Crystal & Symmetry & Case & Theory & Remark & Result \\
\hline
Si vacancy containing 3 H atoms close to the interface between HfO₂ and the underlying Si(001) & - & 3.1 Å beneath the top (001) surface of Si in contact with HfO₂, interface 1 & HSE06 & one site in one model; includes a wider rearrangement of the stack; the carrier is trapped on other atoms nearby; not checked against measurements & binding energy (positive if bound) relative to 3 free H atoms (charge +1 before and after) 7.96 eV \\
otherwise H-terminated diamond (110) surface & - & reaction H(g) + CH3* → CH2* + H2(g) (abstraction by a radical) at a surface C atom, next to an H-covered C atom, in-plane cell area 1.07 nm² & RPBE//r²SCAN+rVV10 & not checked against measurements & adsorption energy before reaction (negative if bound) 0.04 eV; reaction energy (from the separated reactants to the separated products) -0.63 eV; reaction energy (from the separated reactants to the adsorbed products, before desorption) -0.60 eV; desorption energy of the gaseous product -0.02 eV \\
lead zirconate titanate 50/50 & R3m, rhombohedral & W replacing Pb, Wyckoff 3a site, 9-fold coordinated by O, mean neighbour distance 2.77 Å & HSE06 & spin-orbit coupling matters here, and is left out; less sure for a partly filled d or f shell; a charge may not be stable; the host's gap is unsure & transition level above valence band (-3/-4) 3.64 eV; transition level below conduction band (-3/-4) 0.28 eV \\
zirconium mononitride & Fm3̄m, cubic & dissolved Bi, chemical potentials bounded by the elemental phases or spontaneous vacancy formation, competing compounds not considered & RPBE on r²SCAN geometries & the same calculation in r2SCAN missed its lab check & equilibrium activation energy of diffusion by Zr vacancies, from its most stable site (Zr-rich) 5.62 eV; equilibrium activation energy of diffusion by N vacancies, from its most stable site (Zr-rich) 3.77 eV; equilibrium activation energy of diffusion by Zr vacancies, from its most stable site (N-rich) 3.65 eV; equilibrium activation energy of diffusion by N vacancies, from its most stable site (N-rich) 9.68 eV \\
shorted FeCAP made of (001)-oriented Pca21 HfO₂ and Pd(111) electrodes & - & thickness 8 cation planes, fcc-Pd strained in plane to the ferroelectric, atomically sharp interfaces, monodomain, polarization with respect to the cubic fluorite phase & r²SCAN+rVV10 & not checked against measurements; the electrode is strained by up to 5.3%; an electrode reconstructed & out-of-plane electric field in the film (negative if it opposes the polarization) 4.3 MV/cm \\
ordered AlSb₀.₁₂₅As₀.₈₇₅ & F4̄3m, cubic & Si interstitial defect, ordered phase of the alloy & DD-RSH-CAM & a lower state may be missing; this method missed its lab check & transition level above valence band (+2/0) 1.18 eV; transition level below conduction band (+2/0) 0.61 eV \\
PtF₆* + Al* → PtF₅* + AlF* on Pt(111) & - & - & harmonic transition-state theory on RPBE//rev-vdW-DF2 & no saddle was found on the path & log10 of the backward rate constant in s⁻¹ (300 °C, per site at unit coverages) -14.1 \\
added Ti atom in a-AlN & - & for q = +3, averaged over cells with only the lowest-energy site of each counted & r2SCAN & a learned potential made the glass; charge or spin leaves the guest in some cells & Bader charge of Ti 1.78 e; net spin moment 1 μB \\